First-principles data

According to r2SCAN+rVV10 with HSE06 band edges, Pd_i in Al4AsSb3 in P-43m (ordered alloy, under the most favorable growth conditions for the defect, Δμ_Pd = -1.36 eV relative to the elemental phase) (remark: a lower state may be missing; not converged with the cell's size; the defect may not keep this charge in a larger cell; not checked against measurements) has a defect formation energy at the valence band maximum (q = +2) of 1.64 eV.